{"formula": "BaLaCuS2Se", "sg": "Cmcm", "case": "P substituting for Se, 1 in 6", "xc": "DFT-PBEsol", "remark": "doubtful", "total magnetization of the cell [Bohr magnetons]": 0.216, "maximum spin magnetic moment on a single atom [Bohr magnetons]": 0.049}
{"formula": "Zr2AgIn", "sg": "P4/mmm", "case": "(110) slab, 6.6 Å thin film", "xc": "r²SCAN+rVV10", "mean density of states in a window of roughly ±0.2 eV centred on EF [states/eV per atom]": 0.891}
{"formula": "ordered Ta0.8125Nb0.1875", "sg": "Amm2", "case": "V_{Ta}⁰ defect (site 2 of 7), 32 atoms/cell", "xc": "HISS", "remark": "doubtful", "mean density of states in a window of roughly ±0.4 eV centred on EF [states/eV per atom]": 0.927}
{"formula": "Ca2LuSbO6", "sg": "R-3", "case": "(11-20) slab, 5.7 Å thin film", "xc": "DFT-HSE06", "calculated energy band gap [eV]": 3.77}
{"formula": "ZrOTe", "sg": "P4/nmm", "case": "sheet, 2-layer", "xc": "mTASK", "VBM depth below vacuum [eV]": 5.31}
{"formula": "ordered Ag2CdSn0.5Ge0.5S4", "sg": "Pm", "xc": "PET-OMAD-S (machine-learned potential)", "transverse acoustic velocity vT in polycrystalline form [km/s]": 1.760, "θD^el [K]": 208.0}
{"formula": "ordered In0.5Ga0.25Al0.25Sb", "sg": "Pm", "case": "V_{Al}⁰ defect (site 1 of 2), relative to the pure elements, supercell of 32 atoms", "xc": "r²SCAN+SOC", "remark": "doubtful: it includes the strain energy of another functional's geometry", "E_f [eV]": 2.48}
{"formula": "PbMn2I6", "sg": "C2/m", "case": "sheet, 1-layer slab", "xc": "r²SCAN+rVV10", "VBM depth below vacuum [eV]": 6.11}
{"formula": "Au4Hf2ZrSn4", "sg": "Fmm2", "case": "Bi_{Sn} defect (site 1 of 2), sublattice concentration 1/12", "xc": "PET-MAD-S 1.6 (machine-learned potential)", "substitutional energy [eV]": 0.72}
{"formula": "ordered Sn0.5Ge0.5O2", "sg": "C2/m", "case": "(001) slab, 7.4 Å thin film", "xc": "DFT-PBEsol", "VBM depth below vacuum [eV]": 8.23}
{"formula": "Ca2LaGa6", "sg": "P6/mmm", "case": "(10-10) surface, 6.4 Å film", "xc": "WC", "remark": "doubtful: it includes the strain energy of another functional's geometry", "surface energy [J/m^2]": 1.14}
{"formula": "FePt2Ni", "sg": "P4/mmm", "case": "Ag substituting for Ni, 1 in 8", "xc": "DFT-PBEsol", "mean density of states in a window of roughly ±0.4 eV centred on EF [states/eV per atom]": 0.939, "spin polarization around the Fermi energy [%]": -52.96, "total magnetization of the cell [Bohr magnetons]": 36.92, "maximum spin magnetic moment on a single atom [Bohr magnetons]": 3.204}
{"formula": "TaCu2Zn3", "sg": "P4/mmm", "case": "V_{Zn}⁰ defect (14-fold site), 24 atoms/cell", "xc": "HISS", "mean density of states in a window of roughly ±0.4 eV centred on EF [states/eV per atom]": 0.285}
{"formula": "KInO2", "sg": "R-3m", "case": "Li_{i}⁰ defect, relative to the pure elements, supercell of 28 atoms", "xc": "LAK", "remark": "doubtful: it includes the strain energy of another functional's geometry", "E_f [eV]": 1.89}
{"formula": "PtNi2Cu4", "sg": "R3m", "case": "Co_{Cu} defect (next to 6 Cu, 3 Ni and 3 Pt), 6.25% Co-doped", "xc": "DFT-PBEsol", "cell length a [Å]": 2.580, "cell parameter along the c axis [Å]": 42.88, "average bond length at the dopant site (12 nearest neighbors) [Å]": 2.559, "ΔV_atom/V_atom [%]": -0.083}
{"formula": "Y2Pt2In3", "sg": "C2/m", "case": "(100) slab, 9.5 Å thin film", "xc": "DFT-r2SCAN", "surface energy [J/m^2]": 1.17}
{"formula": "ordered SnS1.5Te0.5", "sg": "P3m1", "case": "Ge_{Sn} defect (next to 3 S and 3 Te), sublattice concentration 1/8", "xc": "HSE06+D3(BJ)", "mean density of states in a window of roughly ±0.4 eV centred on EF [states/eV per atom]": 0.177}
{"formula": "Zr2WTi2C5", "sg": "R3m", "case": "V_{C}⁰ defect (next to 3 Ti and 3 Zr), 40 atoms/cell", "xc": "BEEF-vdW", "mean density of states in a window of roughly ±0.4 eV centred on EF [states/eV per atom]": 0.315}
{"formula": "Fe2CoPt3", "sg": "Cmmm", "case": "(010) slab, 11.4 Å thin film", "xc": "DFT-r2SCAN", "surface energy [J/m^2]": 2.22}
{"formula": "SrIrRhO6", "sg": "P312", "xc": "MACE-MPA-0 (machine-learned potential)", "transverse acoustic velocity vT in polycrystalline form [km/s]": 2.235, "θD^el [K]": 305.8}
{"formula": "ordered In0.625Al0.375As0.25Sb0.75", "sg": "Pm", "case": "Te_{As} defect (next to 3 Al and 1 In), sublattice concentration 1/4", "xc": "PET-MAD-S 1.6 (machine-learned potential)", "substitutional energy [eV]": 0.00}
{"formula": "Cs3ClBr2", "sg": "P-3m1", "xc": "r²SCAN+SOC", "effective mass of electrons [m₀]": 0.40}
{"formula": "W2MoVO8", "sg": "Cmmm", "xc": "DFT-PBEsol", "remark": "doubtful", "cell volume per atom [A^3/atom]": 10.7}
{"formula": "Nb5GaSn2", "sg": "C2/c", "xc": "DFT-PBEsol", "mean density of states in a window of roughly ±0.4 eV centred on EF [states/eV per atom]": 0.623}